DFT results

fluorite-type SiO2
functional: PBE+D3(BJ)
remark: doubtful: it includes the strain energy of another functional's geometry
total-energy difference E − E_C2/c: 1107 meV atom⁻¹